{"compound": "O1-CoO2", "space_group": "P-3m1", "method": "r²SCAN+U+rVV10", "remark": "the magnetic order is undecided", "net spin moment [Bohr magnetons per atom]": 0.0}
{"compound": "Sn2YLaO7", "space_group": "Imma, #74", "method": "r2SCAN", "net spin moment [Bohr magnetons per atom]": 0.0}
{"compound": "Ca3InO4", "space_group": "Pm-3m", "method": "PBEsol", "net spin moment [Bohr magnetons per atom]": 0.0}
{"compound": "Rb3KBa4Ti4Nb4O24", "space_group": "R3m", "method": "PBEsol", "net spin moment [Bohr magnetons per atom]": 0.0}